Calculated properties

When a freestanding sheet of MoW2S4Te2 is calculated with PBEsol (remark: doubtful), the electron affinity is 3.30 eV. When the (100) surface of K2PdS2 (Pbam) (10.2 Å film) is calculated with r²SCAN, the electron affinity is 3.53 eV. When the ordered Cd0.6Zn0.4S0.4Se0.6 (11-20) surface (R3m, rhombohedral) (8.2 Å film) is calculated with HSEsol, the electron affinity is 3.93 eV. We ran PBEsol on the SnPbSSe (11-20) surface (R3m, rhombohedral) (4.2 Å film) (remark: doubtful: the cells may differ in a second way, such as a distortion that only some of them made, so their differences needn't come from the stated change) and found that its electron affinity is 3.37 eV. When a freestanding sheet of ordered Hf0.5Zr0.5S1.5Se0.5 (C2/m, monoclinic) (1 layer) is calculated with rVV10, the electron affinity is 5.35 eV. When the HfPbO3 (0 1 0) surface (P2_1/m, monoclinic) (5.1 Å film) is calculated with r²SCAN, the electron affinity is 2.09 eV. We ran HSE06 on the Nowotny–Juza ZnLiAs (1 1 0) surface (12.5 Å film) and found that its electron affinity is 2.80 eV. When the tetragonal zircon VBiO4 (1 0 0) surface (11.0 Å film) is calculated with HSE06, the electron affinity is 4.37 eV. When a freestanding sheet of ordered PtS0.5Se0.75Te0.75 (Cm, monoclinic) (1 layer) is calculated with HISS (remark: doubtful: this k-mesh is coarse for a metal), the electron affinity is 3.99 eV. When the (010) surface of Sr2ZnNAs (P21/m) (4.0 Å film) is calculated with HSE06, the electron affinity is 1.89 eV. We ran HSE06 on the ordered Cd0.5Zn0.5O (0 1 0) surface (Pna2_1, orthorhombic) (13.7 Å film) and found that its electron affinity is 4.64 eV. When the ordered In0.2Ga0.8P0.2Sb0.8 (11-20) surface (R3m, rhombohedral) (6.4 Å film) is calculated with r2SCAN+SOC, the electron affinity is 4.56 eV. We ran HSE06 on the AcBr2I (0 1 0) surface (Cmcm, orthorhombic) (12.2 Å film) and found that its electron affinity is 3.20 eV. When the ordered Rb0.2Na0.8I (1 1 0) surface (C2/m, monoclinic) (8.8 Å film) is calculated with r²SCAN, the electron affinity is 1.99 eV. Measurements on CdSe (wurtzite, P63mc) find an electron affinity of 4.95 eV (300 K). When the CdSe (1 0 0) surface (Pmmn, orthorhombic) (6.5 Å film) is calculated with LDA, the electron affinity is 4.66 eV. We ran HISS+SOC on the MgTe (0 1 0) surface (Pmmn, orthorhombic) (14.0 Å film) and found that its electron affinity is 2.98 eV.